{"formula": "Si(110) surface with all other sites capped by H", "case": "band of the torsion of SiH bonded to Si (mixed with the bend of H bonded to two Si; one mode per cell) at the reacting site after the step SiH2Cl* → SiH* + HCl(g) (at two bonded surface atoms (Si-SiH2Cl and Si-H)), supercell cross-section 1.3 nm²", "xc": "r²SCAN+rVV10", "remark": "the product may have lower forms", "contribution of the assigned motion to the band [%]": 48}
{"formula": "hydroxylated monoclinic HfO2(-111), with 2.3 terminal OH and 2.3 bridging OH per nm²", "case": "band of the torsion of OH bonded to Hf (3 modes per cell), 1.3 nm² cell", "xc": "r²SCAN+rVV10", "contribution of the assigned motion to the band [%]": 70}
{"formula": "amorphous SiO₂ surface with 4.1 OH groups per nm²", "case": "band of the symmetric Si-C stretch of CH3 bonded to Si (mixed with the motion of the slab's own bonds; one mode per cell) at the reacting site after the step O-H* + SiMe3(OEt) → O-SiMe3* + EtOH, supercell cross-section 1.5 nm²", "xc": "r²SCAN+rVV10", "remark": "one small patch, and a learned potential made the glass; the product may have lower forms; less sure, as it couples to atoms that were held", "contribution of the assigned motion to the band [%]": 48}
{"formula": "β-Si3N4(0001) with 6.0 Si-H and 6.0 NH per nm²", "case": "band of the bend of SiH bonded to three N (mixed with the antisymmetric Si-N stretch of NH bonded to two Si; the higher in wavenumber of 2 such; 3 modes per cell), supercell cross-section 1.5 nm²", "xc": "r²SCAN+rVV10", "remark": "less sure, as it couples to atoms that were held", "contribution of the assigned motion to the band [%]": 56}
{"formula": "hydroxylated α-Al₂O₃(0001) surface with 15.3 bridging OH groups per nm²", "case": "band of the Al-O stretch of OH bonded to two Al (mixed with the motion of the slab's own bonds; one mode per cell) at the reacting site before the step O-HfCl3* + H2O → O-HfCl2(OH)* + HCl (earlier: HfCl4 binds at O-H and loses Cl as HCl), supercell cross-section 1.4 nm²", "xc": "r²SCAN+rVV10", "remark": "less sure, as it couples to atoms that were held", "contribution of the assigned motion to the band [%]": 56}